First-principles data

When an O atom (bonded to 1 In, 1 Ga and 1 Zn; 3.25 Å from the defect) at an O vacancy (charge +2; the missing O was bonded to 1 Ga and 3 Zn; nearest metals Ga at 2.3 Å, Zn at 2.6 Å, Zn at 3.1 Å, Zn at 3.5 Å and Ga at 3.6 Å) in amorphous InGaZnO4 of low density (5.53 g/cm³) is calculated with r²SCAN (remark: not checked against measurements; a learned potential made the glass; without the cell's charged background, about 0.2 eV higher per unit of positive charge; with the core hole its sign may differ), the O 1s binding energy shift in the initial-state approximation, relative to the O mean in the pristine film is 0.25 eV and the initial-state chemical shift of the O 1s XPS binding energy from the same atom's defect-free value is 0.08 eV.